We ran LDA on CdFeO2 (space group P4/mmm, tetragonal) and found that its magnetization M is 0.75 μ_B/atom.

We ran rSCAN on SrFe2P4O14 (space group P-1, triclinic) (+3% biaxial strain in the (001) plane) (remark: not the ground state) and found that its magnetization M is 0.48 μ_B/atom.

When Co2Ni2Pd (space group R-3m, rhombohedral) is calculated with PBEsol, the magnetization M is 1.03 μ_B/atom.

When HfCoSi (space group F-43m) is calculated with PBE, the magnetization M is 0.27 μ_B/atom.

We ran PBE on Fe4Pd7Cu17 (space group P4/mmm, tetragonal) and found that its magnetization M is 0.44 μ_B/atom.

When VNbO4 (space group Cmmm, orthorhombic) is calculated with r2SCAN, the magnetization M is 0.33 μ_B/atom.

We ran PBE+U on LiFeSe2O8 (space group C2/m, monoclinic) and found that its magnetization M is 0.42 μ_B/atom.

When 1T-VS2 (space group P-3m1) (on the lattice of TaS2) is calculated with PBE+D3(BJ), the magnetization M is 0.30 μ_B/atom.